According to r2SCAN meta-GGA, Zn3AuSr in No. 107 has a minimum Zn–Zn interatomic distance of 2.57 Å, a nearest-neighbour bond length d(Au–Zn) of 2.61 Å and a nearest-neighbour bond length d(Sr–Au) of 3.31 Å.